compound	symmetry	method	square root of the one-axis MSD of gold atoms at 298 K calculated with the r²SCAN functional [Å]
Hf2Au	I4/mmm	r2SCAN, harmonic	0.112
KAu₃Cd₄	P4/mmm, #123	r2SCAN, harmonic	0.138